At the r2SCAN with semicore states level, an O atom (bonded to 1 In and 2 Ga at 1.83 to 2.15 Å) in amorphous InGaO_x (In/Ga = 2/1) (defect-free, quenched sample 5) (remark: such values missed their lab check; a learned potential made the glass; the sign means little, as η is near 1) shows an oxygen-17 quadrupolar coupling C_Q of -4.19 MHz.

At the HSE06 on r2SCAN geometries level, an O atom (bonded to 2 In and 2 Zn; 3.69 Å from the defect) at interstitial H (charge +1; as a hydroxyl; nearest metals Zn at 2.4 Å, In at 2.5 Å, Zn at 2.5 Å, Ga at 2.6 Å and Zn at 2.7 Å) in amorphous In-Ga-Zn-O (In:Ga:Zn = 3:2:1) (remark: such values missed their lab check; a learned potential made the glass) shows an oxygen-17 quadrupolar coupling C_Q of 2.13 MHz.

According to r2SCAN with semicore states, an O atom (bonded to 1 In and 2 Ga at 1.82 to 2.09 Å) in amorphous InGaO_x (In/Ga = 1/1) (defect-free, quenched sample 6) (remark: such values missed their lab check; a learned potential made the glass) has an oxygen-17 quadrupolar coupling C_Q of 5.09 MHz.

At the HSE06 on r2SCAN geometries level, an O atom (bonded to 1 Ga and 2 Zn; 2.89 Å from the defect) at an O vacancy holding two H (charge 0; as two H on metals; the missing O was bonded to 3 Ga; nearest metals Ga at 2.1 Å, Ga at 2.3 Å, Ga at 2.9 Å, Zn at 3.0 Å and Ga at 3.2 Å) in amorphous In-Ga-Zn-O (In:Ga:Zn = 1:4:1) (remark: such values missed their lab check; a learned potential made the glass; includes a lasting rearrangement of the glass) shows an oxygen-17 quadrupolar coupling C_Q of 5.03 MHz.

According to HSE06 on r2SCAN geometries, an O atom (bonded to 3 Ga; to 3 Ga and 1 Zn without the defect; 3.09 Å from the defect) at an O vacancy (charge +2; the missing O was bonded to 2 Ga and 1 Zn; nearest metals Zn at 2.2 Å, Ga at 2.4 Å, Ga at 2.9 Å, Zn at 3.3 Å and Ga at 3.3 Å) in amorphous GaZnO_x (Ga/Zn = 5/1) (remark: such values missed their lab check; a learned potential made the glass; includes a lasting rearrangement of the glass) has an oxygen-17 quadrupolar coupling C_Q of 4.44 MHz.

According to r²SCAN, an O atom (bonded to 1 Ga and 3 Zn; 3.15 Å from the defect) at an O vacancy with one H 2.5 Å away (charge -1; as H on metal; the missing O was bonded to 1 Ga and 3 Zn; the metals nearest to the vacant site are Ga at 1.6 Å, Zn at 1.6 Å, Zn at 1.7 Å, Zn at 2.5 Å and Ga at 3.2 Å) in amorphous GaZnO_x (Ga/Zn = 1/5) (remark: such values missed their lab check; a learned potential made the glass; metals trap two of the electrons, and in HSE06 such forms are almost never as stable as charge +1) has an oxygen-17 quadrupolar coupling C_Q of 3.63 MHz and an EFG asymmetry parameter η of 0.83.

At the LAK on r2SCAN geometries level, an O atom (bonded to 1 In and 2 Ga at 1.86 to 2.29 Å) in amorphous InGaO_x (In/Ga = 1/2) (defect-free, quenched sample 5) (remark: such values missed their lab check; a learned potential made the glass) shows an oxygen-17 quadrupolar coupling C_Q of 6.19 MHz.

At the LAK on r2SCAN geometries level, an O atom (bonded to 2 Ga and 1 Zn; 2.71 Å from the defect) at an O vacancy holding one H (charge -1; as H on metal; the missing O was bonded to 1 Ga and 3 Zn; nearest metals Zn at 1.7 Å, Zn at 1.9 Å, Ga at 2.2 Å, Zn at 2.6 Å and Ga at 3.2 Å) in amorphous Ga-Zn oxide (Ga:Zn = 1:1) (remark: such values missed their lab check; a learned potential made the glass; metals trap two of the electrons) shows an oxygen-17 quadrupolar coupling C_Q of 4.93 MHz.

At the LAK on r2SCAN geometries level, an O atom (bonded to 1 In and 2 Ga; 2.26 Å from the defect) at an O vacancy (charge 0; the missing O was bonded to 3 Ga; nearest metals Ga at 1.4 Å, Ga at 1.8 Å, Ga at 2.2 Å, Ga at 3.4 Å and Ga at 3.4 Å) in amorphous InGaO_x (In/Ga = 1/5) (remark: such values missed their lab check; a learned potential made the glass) shows an oxygen-17 quadrupolar coupling C_Q of 5.56 MHz.

At the LAK on r2SCAN geometries level, an O atom (bonded to 1 In, 1 Ga and 1 Zn at 1.89 to 2.10 Å) in amorphous In-Ga-Zn-O (In:Ga:Zn = 2:1:3) (defect-free, quenched sample 5) (remark: such values missed their lab check; a learned potential made the glass) shows an oxygen-17 quadrupolar coupling C_Q of 4.91 MHz.

At the r²SCAN level, an O atom (bonded to 1 Ga and 2 Zn; 3.75 Å from the defect) at an O vacancy holding one H (charge +1; as H on metal; the missing O was bonded to 1 Ga and 2 Zn; nearest metals Ga at 1.8 Å, Zn at 1.9 Å, Zn at 2.6 Å, Zn at 3.4 Å and Ga at 3.4 Å) in amorphous GaZnO_x (Ga/Zn = 1/2) (remark: such values missed their lab check; a learned potential made the glass) shows an oxygen-17 quadrupolar coupling C_Q of 4.86 MHz and an EFG asymmetry parameter η of 0.39.

At the HSE06 on r2SCAN geometries level, an O atom (bonded to 4 In; 3.84 Å from the defect) at an O vacancy with one H 4.1 Å away (charge +1; as H on metal; the missing O was bonded to 4 In; the metals nearest to the vacant site are In at 2.2 Å, In at 2.3 Å, In at 2.5 Å, In at 2.7 Å and Zn at 2.9 Å) in amorphous InZnO_x (In/Zn = 5/1) (remark: such values missed their lab check; a learned potential made the glass) shows an oxygen-17 quadrupolar coupling C_Q of 2.42 MHz.